compound, symmetry, case, functional, remark, result
hexagonal Hf4C2AsTe, No. 187, "P_{C} defect, substitution level 1/8", HSE06, -, DOS near EF (about ±0.4 eV) 0.214 states/eV per atom
hexagonal Zr5Ge3N, No. 193, "neutral Zr_{Ge} defect, simulation box of 36 atoms", r²SCAN, -, DOS near EF (about ±0.4 eV) 0.469 states/eV per atom
monoclinic Ga10Rh3IrBa2, No. 8, -, r2SCAN+SOC, -, DOS near EF (about ±0.4 eV) 0.426 states/eV per atom
rock-salt indium monoselenide, -, "Be_{In} defect, substitution level 1/16", WC, -, DOS near EF (about ±0.4 eV) 0.403 states/eV per atom
orthorhombic Ni5Si2, No. 66, "neutral V_{Ni} defect (13-fold site), simulation box of 28 atoms", SCAN+rVV10, -, DOS near EF (about ±0.4 eV) 0.556 states/eV per atom
Ca3Au8Sn3, P-1, "neutral Sn-on-Ca antisite (next to 12 Au and 4 Sn), 28-atom cell", PBEsol, -, DOS near EF (about ±0.4 eV) 0.386 states/eV per atom
orthorhombic GaAgSr2, No. 38, -, r2SCAN+D4, -, DOS near EF (about ±0.4 eV) 0.740 states/eV per atom
orthorhombic Ni5PtFe6, No. 65, "neutral V_{Fe} defect (next to 4 Fe, 7 Ni and 1 Pt), simulation box of 36 atoms", HSE06, "doubtful: the cells may be in different spin or electronic states, so their differences needn't come from the stated change", DOS near EF (about ±0.4 eV) 0.342 states/eV per atom; spin polarisation in the vicinity of the Fermi level -39.78 %; total magnetic moment per cell 65.18 μB; maximum spin magnetic moment on a single atom 3.437 μB
tetragonal Al4Zn3Ba, No. 123, "Ge_{Al} defect, substitution level 1/16", r2SCAN+D3(BJ)-ATM+SOC, -, DOS near EF (about ±0.4 eV) 0.312 states/eV per atom
cubic Nb3Te, No. 223, -, r²SCAN, -, DOS near EF (about ±0.4 eV) 0.485 states/eV per atom; GH 93.55 GPa; VRH Young's modulus 238.3 GPa; single-crystal elastic constant C11 322.4 GPa; single-crystal elastic constant C12 102.1 GPa; single-crystal elastic constant C44 83.88 GPa
hexagonal Sn3NiPd2Sc3, No. 189, "neutral Sn_{Pd} defect, simulation box of 27 atoms", PBEsol, -, DOS near EF (about ±0.4 eV) 0.480 states/eV per atom
cubic ZnIr2Hf, No. 225, "neutral V_{Hf} defect, simulation box of 32 atoms", r²SCAN, doubtful, DOS near EF (about ±0.4 eV) 0.295 states/eV per atom